Calculated properties

Pt<sub>3</sub>Se<sub>4</sub>S<sub>2</sub>, nanosheet by PW91 (remark: doubtful: it includes the strain energy of another functional's geometry) => formation enthalpy -0.38 eV per atom
Pb3ZrHfSnO9 [Pm] by GGA-PBE (remark: doubtful: it includes the strain energy of another functional's geometry) => formation enthalpy -2.11 eV per atom
Zn<sub>2</sub>Cd<sub>5</sub>Mg<sub>3</sub>S<sub>6</sub>Se<sub>4</sub> [P1] by PET-OMat-S (machine-learned potential) => formation enthalpy -0.86 eV per atom
GeSiN<sub>2</sub>O [Cm] by SevenNet-l3i5 (machine-learned potential) => formation enthalpy -1.11 eV per atom